Calculated properties

According to r2SCAN+rVV10, VSe5 (space group Cmcm) has a formation energy per atom of -0.42 eV atom⁻¹.
According to DFT-r2SCAN, Ti8C7N (space group Fm-3m) has a formation energy per atom of -1.12 eV atom⁻¹.
According to DFT-r2SCAN, Mn3Fe2Ge2Si (space group Cm) has a formation energy per atom of -0.11 eV atom⁻¹.
According to DFT-r2SCAN, CaBi2O4 (space group C2/c) has a formation energy per atom of -1.88 eV atom⁻¹.
At the DFT-r2SCAN level, SrCa2Ru4Si4 (space group I4mm) shows a formation energy per atom of -0.72 eV atom⁻¹.
At the DFT-r2SCAN level, Zr3Os2Hg2 (space group I4/mmm) shows a formation energy per atom of -0.40 eV atom⁻¹.
At the DFT-r2SCAN level, In3GaSeS5 (space group P3m1) shows a formation energy per atom of -0.73 eV atom⁻¹.
At the r2SCAN+rVV10 level, Cs2CaSiTe4 (space group I-42m) shows a formation energy per atom of -1.06 eV atom⁻¹.
According to DFT-r2SCAN, La2Pt2O5 (space group P4_2/m) has a formation energy per atom of -2.38 eV atom⁻¹.
At the DFT-PBEsol level, Sc6Hg2B10Bi (space group P3m1) shows a formation energy per atom of -0.74 eV atom⁻¹.
At the DFT-r2SCAN level, Al2Hf4N3 (space group P-3m1) shows a formation energy per atom of -1.31 eV atom⁻¹.
At the r2SCAN+rVV10 level, Sn2(BF4)F3 (space group Pnma) shows a formation energy per atom of -2.73 eV atom⁻¹.
According to DFT-r2SCAN, LiPd4 (space group I4/m) has a formation energy per atom of -0.19 eV atom⁻¹.
At the DFT-r2SCAN level, Sc3TaO7 (space group Cmcm) shows a formation energy per atom of -3.54 eV atom⁻¹.
At the r2SCAN+rVV10 level, Sc2Mg2Ru (space group I4/mmm) shows a formation energy per atom of -0.33 eV atom⁻¹.
According to DFT-r2SCAN, PrWN3 (space group Pnma) has a formation energy per atom of -1.10 eV atom⁻¹.
According to DFT-r2SCAN, ScNi (space group Pnma) has a formation energy per atom of -0.45 eV atom⁻¹. As measured, ScNi (phase not stated) has a formation enthalpy of -89.3 kJ/mol (298 K, high temperature calorimetry).
At the DFT-r2SCAN level, Ca2PaN3 (space group C2/m) shows a formation energy per atom of -1.68 eV atom⁻¹.
According to DFT-r2SCAN, PaFe3 (space group P6_3/mmc) has a formation energy per atom of 0.17 eV atom⁻¹.
At the r2SCANh level, Sc2Se3 (space group Fddd) shows a formation energy per atom of -2.03 eV atom⁻¹.
According to r2SCAN+U, Mg30CoFeO32 (space group P4/mmm) has a formation energy per atom of -2.94 eV atom⁻¹.
At the DFT-PBEsol level, ErSnTe (space group P4/nmm) shows a formation energy per atom of -0.98 eV atom⁻¹.
At the DFT-r2SCAN level, ZnGa2AlGeN5 (space group P1) shows a formation energy per atom of -0.69 eV atom⁻¹.
At the HSE06+D3 level, CsSrSb (space group P4/nmm) shows a formation energy per atom of -0.93 eV atom⁻¹.